Calculated properties

At the r2SCAN level, Rh₂Mg₉Y₃ (Immm, No. 71) shows a volume-normalized absorption cross section of a small nanosphere in water (400–700 nm) of 24 μm²/μm³ and a volume-normalized absorption cross section of a small nanosphere in water (700–1350 nm) of 5.2 μm²/μm³.

According to GW (G0W0 from r2SCAN), Zn₂CdSe₃ (Cc, No. 9) has a computed Eg (direct) of 2.30 eV, a VBM quasiparticle weight Z of 0.78, a CBM quasiparticle weight Z of 0.81, a computed Eg (with SOC) of 2.18 eV and a computed minimum direct band gap with spin-orbit coupling of 2.18 eV.

According to r2SCAN shifted to the HSE06 gap + SOC, demicheleite-(I) (BiSI) has a n(0) of 3.16, an ion-clamped dielectric constant of 10.0, an optical constant n at 589 nm of 3.95, an optical birefringence (λ → ∞) of 0.511, a Δn(589 nm) of 0.897 and a threshold energy for direct absorption of 1 per micrometer of 1.74 eV.

At the r2SCAN level, La3Rh2 (R-3c) shows a reflectivity at 450 nm of 47 %, a reflectivity at 550 nm of 49 %, a reflectivity at 633 nm of 48 % and a reflectivity at 650 nm of 49 %.